Simulation summary

band alignment (HSE06, as a correction to r2SCAN+rVV10) gives the (10-1) surface of BeGa2Br4 (P21) (against: Si) a CBO vs Si (HSE06, most stable facet) of 1.82 eV, a HSE06 hole injection barrier from silicon at the most stable surface of 0.73 eV and a lower of the electron and hole barrier heights from silicon calculated with HSE06 of 0.73 eV.